First-principles data

Calculations on trigonal PtAgF$_6$ [P-31c] with HSE yield a DOS near E$_F$ (about ±0.4 eV) of 0.586 states/eV per atom.
Calculations on a Se$_\text{Br}$ center (site 2 of 2) in monoclinic Ca$_4$PAsBr$_2$ [P2/m] (1 out of 8) with vdW-DF (remark: doubtful) yield a total magnetization of the cell of 0.000 μ_B and a highest spin moment of any atom of 0.000 μ_B.
Calculations on a V$_\text{Au}^{0}$ center in monoclinic Pd$_6$AuSb$_2$ [C2/m] (calculated in a cell of 36 atoms) with GGA-PBEsol yield a DOS near E$_F$ (about ±0.4 eV) of 0.461 states/eV per atom.
Calculations on a Ga$_\text{Si}$ center (next to 1 Hf, 5 Si, 1 Ta and 3 V) in monoclinic HfTaVSi$_6$ [P2] (1 out of 24) with HSE yield a DOS near E$_F$ (about ±0.4 eV) of 0.222 states/eV per atom.